DFT results

β-MoSi2 (P6222), interstitial Ta | DD-RSH-CAM (remark: the guest may have taken a host atom's site) | distance from the Ta atom to its nearest neighbour, Mo (charge +1) 2.45 Å | distance from the Ta atom to its nearest neighbour, Mo (charge -1) 2.54 Å